Computed values

We ran G0W0@ωB97X-D3(BJ)//ωB97X-D3(BJ) on gaseous Ru(PH3) (name: (phosphine)ruthenium) (remark: not checked against measurements; a species has a lower, rearranged form) and found that its binding energy of occupied level 1, counted from the highest, with levels of like energy grouped is 5.8 eV, its binding energy of occupied level 2, counted from the highest, with levels of like energy grouped is 7.0 eV, its binding energy of occupied level 3, counted from the highest, with levels of like energy grouped is 7.2 eV, its binding energy of occupied level 4, counted from the highest, with levels of like energy grouped is 8.2 eV, its binding energy of occupied level 5, counted from the highest, with levels of like energy grouped is 8.9 eV and its binding energy of occupied level 6, counted from the highest, with levels of like energy grouped is 11.3 eV. We ran G0W0@ωB97X-D3(BJ)//ωB97X-D3(BJ) on gaseous Ga(allyl)Me2 (name: (allyl)dimethylgallium) and found that its binding energy of occupied level 1, counted from the highest, with levels of like energy grouped is 8.6 eV. When gaseous Nb(O)HEt2 (name: diethylhydridooxoniobium) is calculated with G0W0@ωB97X-D3(BJ)//ωB97X-D3(BJ) (remark: not checked against measurements), the binding energy of occupied level 1, counted from the highest, with levels of like energy grouped is 9.0 eV, the binding energy of occupied level 2, counted from the highest, with levels of like energy grouped is 9.6 eV, the binding energy of occupied level 3, counted from the highest, with levels of like energy grouped is 10.4 eV, the binding energy of occupied level 4, counted from the highest, with levels of like energy grouped is 11.9 eV, the binding energy of occupied level 5, counted from the highest, with levels of like energy grouped is 12.0 eV and the binding energy of occupied level 6, counted from the highest, with levels of like energy grouped is 12.9 eV. When gaseous HfCl4(OH2) (name: aquatetrachlorohafnium) is calculated with G0W0@ωB97X-D3(BJ)//ωB97X-D3(BJ) (remark: not checked against measurements), the binding energy of occupied level 1, counted from the highest, with levels of like energy grouped is 11.5 eV, the binding energy of occupied level 2, counted from the highest, with levels of like energy grouped is 11.9 eV, the binding energy of occupied level 3, counted from the highest, with levels of like energy grouped is 12.1 eV, the binding energy of occupied level 4, counted from the highest, with levels of like energy grouped is 12.4 eV, the binding energy of occupied level 5, counted from the highest, with levels of like energy grouped is 12.7 eV and the binding energy of occupied level 6, counted from the highest, with levels of like energy grouped is 13.1 eV. When gaseous W(NH2) (name: amidotungsten) is calculated with G0W0@ωB97X-D3(BJ)//ωB97X-D3(BJ) (remark: not checked against measurements; a ground state's spin is unsure), the binding energy of occupied level 1, counted from the highest, with levels of like energy grouped is 6.3 eV, the binding energy of occupied level 2, counted from the highest, with levels of like energy grouped is 7.8 eV, the binding energy of occupied level 3, counted from the highest, with levels of like energy grouped is 8.0 eV, the binding energy of occupied level 4, counted from the highest, with levels of like energy grouped is 8.0 eV, the binding energy of occupied level 5, counted from the highest, with levels of like energy grouped is 11.0 eV and the binding energy of occupied level 6, counted from the highest, with levels of like energy grouped is 14.5 eV. We ran G0W0@ωB97X-D3(BJ)//ωB97X-D3(BJ) on gaseous GaHEt (name: ethylhydridogallium) (remark: not checked against measurements) and found that its binding energy of occupied level 1, counted from the highest, with levels of like energy grouped is 7.4 eV, its binding energy of occupied level 2, counted from the highest, with levels of like energy grouped is 9.7 eV, its binding energy of occupied level 3, counted from the highest, with levels of like energy grouped is 10.3 eV, its binding energy of occupied level 4, counted from the highest, with levels of like energy grouped is 12.7 eV, its binding energy of occupied level 5, counted from the highest, with levels of like energy grouped is 13.0 eV and its binding energy of occupied level 6, counted from the highest, with levels of like energy grouped is 13.6 eV. When gaseous Ga(C5Me5) (name: (pentamethylcyclopentadienyl)gallium) is calculated with G0W0@ωB97X-D3(BJ)//ωB97X-D3(BJ), the binding energy of occupied level 1, counted from the highest, with levels of like energy grouped is 7.9 eV. When gaseous SiOCl(OH) (name: chloro(hydroxo)oxosilicon) is calculated with G0W0@ωB97X-D3(BJ)//ωB97X-D3(BJ), the binding energy of occupied level 1, counted from the highest, with levels of like energy grouped is 11.4 eV, the binding energy of occupied level 2, counted from the highest, with levels of like energy grouped is 11.7 eV, the binding energy of occupied level 3, counted from the highest, with levels of like energy grouped is 12.9 eV, the binding energy of occupied level 4, counted from the highest, with levels of like energy grouped is 13.5 eV, the binding energy of occupied level 5, counted from the highest, with levels of like energy grouped is 14.9 eV and the binding energy of occupied level 6, counted from the highest, with levels of like energy grouped is 15.7 eV. When gaseous SiMe3(OMe) (name: methoxytrimethylsilane) is calculated with G0W0@ωB97X-D3(BJ)//ωB97X-D3(BJ), the binding energy of occupied level 1, counted from the highest, with levels of like energy grouped is 10.2 eV, the binding energy of occupied level 2, counted from the highest, with levels of like energy grouped is 10.7 eV, the binding energy of occupied level 3, counted from the highest, with levels of like energy grouped is 11.6 eV, the binding energy of occupied level 4, counted from the highest, with levels of like energy grouped is 11.7 eV, the binding energy of occupied level 5, counted from the highest, with levels of like energy grouped is 13.7 eV and the binding energy of occupied level 6, counted from the highest, with levels of like energy grouped is 13.8 eV. We ran G0W0@ωB97X-D3(BJ)//ωB97X-D3(BJ) on gaseous AlH(OH)2 (name: hydridodihydroxoaluminium) and found that its binding energy of occupied level 1, counted from the highest, with levels of like energy grouped is 12.0 eV. We ran G0W0@ωB97X-D3(BJ)//ωB97X-D3(BJ) on gaseous MePO3H2 (name: methylphosphonic acid) and found that its binding energy of occupied level 1, counted from the highest, with levels of like energy grouped is 11.3 eV, its binding energy of occupied level 2, counted from the highest, with levels of like energy grouped is 12.9 eV, its binding energy of occupied level 3, counted from the highest, with levels of like energy grouped is 13.2 eV, its binding energy of occupied level 4, counted from the highest, with levels of like energy grouped is 13.5 eV, its binding energy of occupied level 5, counted from the highest, with levels of like energy grouped is 15.1 eV and its binding energy of occupied level 6, counted from the highest, with levels of like energy grouped is 15.1 eV. We ran G0W0@ωB97X-D3(BJ)//ωB97X-D3(BJ) on gaseous Cl2O (name: dichlorine monoxide) and found that its binding energy of occupied level 1, counted from the highest, with levels of like energy grouped is 11.0 eV, its binding energy of occupied level 2, counted from the highest, with levels of like energy grouped is 12.4 eV, its binding energy of occupied level 3, counted from the highest, with levels of like energy grouped is 12.7 eV, its binding energy of occupied level 4, counted from the highest, with levels of like energy grouped is 13.0 eV, its binding energy of occupied level 5, counted from the highest, with levels of like energy grouped is 16.2 eV and its binding energy of occupied level 6, counted from the highest, with levels of like energy grouped is 16.6 eV. When gaseous TaCl5 (name: tantalum pentachloride) is calculated with G0W0@ωB97X-D3(BJ)//ωB97X-D3(BJ) (remark: not checked against measurements), the binding energy of occupied level 1, counted from the highest, with levels of like energy grouped is 11.5 eV, the binding energy of occupied level 2, counted from the highest, with levels of like energy grouped is 11.9 eV, the binding energy of occupied level 3, counted from the highest, with levels of like energy grouped is 12.5 eV, the binding energy of occupied level 4, counted from the highest, with levels of like energy grouped is 13.3 eV, the binding energy of occupied level 5, counted from the highest, with levels of like energy grouped is 14.1 eV and the binding energy of occupied level 6, counted from the highest, with levels of like energy grouped is 14.4 eV. We ran G0W0@ωB97X-D3(BJ)//ωB97X-D3(BJ) on gaseous Rh(hfac)(CO) (name: carbonyl(hexafluoroacetylacetonato)rhodium) (remark: not checked against measurements) and found that its binding energy of occupied level 1, counted from the highest, with levels of like energy grouped is 8.6 eV, its binding energy of occupied level 2, counted from the highest, with levels of like energy grouped is 9.0 eV, its binding energy of occupied level 3, counted from the highest, with levels of like energy grouped is 9.4 eV, its binding energy of occupied level 4, counted from the highest, with levels of like energy grouped is 10.1 eV, its binding energy of occupied level 5, counted from the highest, with levels of like energy grouped is 10.4 eV and its binding energy of occupied level 6, counted from the highest, with levels of like energy grouped is 11.8 eV. We ran G0W0@ωB97X-D3(BJ)//ωB97X-D3(BJ) on gaseous SiF(OMe)3 (name: fluorotrimethoxysilane) and found that its binding energy of occupied level 1, counted from the highest, with levels of like energy grouped is 11.4 eV, its binding energy of occupied level 2, counted from the highest, with levels of like energy grouped is 11.8 eV, its binding energy of occupied level 3, counted from the highest, with levels of like energy grouped is 12.2 eV, its binding energy of occupied level 4, counted from the highest, with levels of like energy grouped is 15.2 eV, its binding energy of occupied level 5, counted from the highest, with levels of like energy grouped is 15.4 eV and its binding energy of occupied level 6, counted from the highest, with levels of like energy grouped is 15.7 eV. We ran G0W0@ωB97X-D3(BJ)//ωB97X-D3(BJ) on gaseous W(OH) (name: hydroxotungsten) (remark: not checked against measurements; a ground state's spin is unsure) and found that its binding energy of occupied level 1, counted from the highest, with levels of like energy grouped is 6.8 eV, its binding energy of occupied level 2, counted from the highest, with levels of like energy grouped is 8.3 eV, its binding energy of occupied level 3, counted from the highest, with levels of like energy grouped is 8.4 eV, its binding energy of occupied level 4, counted from the highest, with levels of like energy grouped is 13.1 eV, its binding energy of occupied level 5, counted from the highest, with levels of like energy grouped is 13.6 eV and its binding energy of occupied level 6, counted from the highest, with levels of like energy grouped is 13.8 eV.